Simulation summary

Compound, Method, Remark, Result
"non-crystalline AlSiON (18.8 at.% Al, 18.8 at.% Si, 55.5 at.% O and 6.9 at.% N)", r2SCAN+rVV10, a learned potential made the glass, mass density 2.723 g/cm³; Young's modulus of elasticity 118 GPa; mean coordination of the cations 4.22; average bond length 1.734 Å; E_form -2.81 eV atom⁻¹
amorphous Si80Zr9B6Ca5 oxynitride with 75% N, r2SCAN+rVV10, a learned potential made the glass, mass density 3.103 g/cm³; Young's modulus of elasticity 179 GPa; mean coordination of the cations 4.19; average bond length 1.823 Å; E_form -1.55 eV atom⁻¹
amorphous Si56B44 oxynitride with 22% N, DFT (r2SCAN), a learned potential made the glass, total dielectric constant (electronic + ionic) 4.03
a-Ca7Ti3, DFT (r2SCAN), a learned potential made the glass, mass density 1.982 g/cm³; average coordination number Z 12.1; average bond length 3.641 Å; E_form 0.213 eV atom⁻¹
amorphous As22Se49S29, r2SCAN+rVV10, a learned potential made the glass, mass density 3.677 g/cm³; Young's modulus of elasticity 12.0 GPa; average coordination number Z 2.22; average bond length 2.323 Å; E_form 0.0242 eV atom⁻¹
"non-crystalline Se-S-Ge-As (20.4 at.% S, 19 at.% Ge and 13 at.% As, balance Se)", r2SCAN+D3, a learned potential made the glass, E_form -0.138 eV atom⁻¹
amorphous B65Li27Al8 oxide, DFT (r2SCAN), a learned potential made the glass, total dielectric constant (electronic + ionic) 5.27
"non-crystalline Si0.167B0.333N0.5:H (40 at.% H, mass density 2.261 g cm⁻³)", r2SCAN with HSE06's shift, a learned potential made the glass; this method failed a lab check: refractive index, refractive index at 633 nm 2.036